formula & symmetry & case & functional & remark & result \\
\hline
TiAl & C2/m & Mg substituting for Ti, 1 in 18 & r2SCAN+rVV10 & - & density of states N(E) averaged over approximately E$_{F}$ ± 0.4 eV 0.593 states/eV per atom \\
HfTi$_{2}$CN$_{2}$ & P3m1 & Nb at the Ti position (next to 6 N), 25% Nb-doped, under +1% (0001) epitaxial strain & DFT (PBEsol) & - & density of states N(E) averaged over approximately E$_{F}$ ± 0.4 eV 0.352 states/eV per atom \\
Si-II & - & - & DFT-LDA & - & density of states N(E) averaged over approximately E$_{F}$ ± 0.4 eV 0.349 states/eV per atom \\
Hf$_{6}$C$_{5}$ & C2/m & Cl at the C position (site 3 of 3), 20% Cl doping & r2SCAN+rVV10 & - & density of states N(E) averaged over approximately E$_{F}$ ± 0.4 eV 0.296 states/eV per atom \\
CuAgCo & P3m1 & Mn at the Co position, substitution level 1/9 & DFT (PBEsol) & not the ground state & density of states N(E) averaged over approximately E$_{F}$ ± 0.4 eV 0.776 states/eV per atom; DOS spin polarization near E$_{F}$ -60.53 %; net spin magnetization integrated over the cell 16.77 μB; maximum spin magnetic moment on a single atom 3.480 μB \\
Al$_{3}$Cu$_{3}$AgPt$_{5}$ & P2/m & Au at the Pt position (next to 2 Ag, 4 Al, 4 Cu and 2 Pt), 10% Au doping & DFT (PBE) & - & density of states N(E) averaged over approximately E$_{F}$ ± 0.4 eV 0.252 states/eV per atom \\
alpha-SnO & - & - & PBE+D3(BJ) & - & density of states N(E) averaged over approximately E$_{F}$ ± 0.4 eV 0.045 states/eV per atom \\
Sn$_{5}$CdO$_{6}$ & Pmm2 & - & RPBE+D3 & doubtful & density of states N(E) averaged over approximately E$_{F}$ ± 0.4 eV 0.125 states/eV per atom \\
MoWNb$_{2}$S$_{8}$ & Pmm2 & Ta at the Nb position (site 2 of 2), substitution level 1/4 & r2SCAN meta-GGA & doubtful: the cells may differ in a second way, such as a distortion that only some of them made, so their differences needn't come from the stated change & density of states N(E) averaged over approximately E$_{F}$ ± 0.4 eV 0.332 states/eV per atom \\
Al$_{3}$In$_{3}$N$_{4}$As$_{2}$ & P3m1 & neutral Al-site vacancy (site 3 of 3), 36-atom simulation cell & r2SCAN meta-GGA & - & density of states N(E) averaged over approximately E$_{F}$ ± 0.4 eV 0.104 states/eV per atom \\
Au2S3I & R-3m & neutral I vacancy, 24-atom cell & DFT (PBEsol) & - & density of states N(E) averaged over approximately E$_{F}$ ± 0.4 eV 0.520 states/eV per atom \\
NbHf$_{2}$TiO$_{8}$ & Pmmm & neutral Hf-site vacancy (site 1 of 2), 36-atom simulation cell & DFT-LDA & - & density of states N(E) averaged over approximately E$_{F}$ ± 0.4 eV 0.164 states/eV per atom \\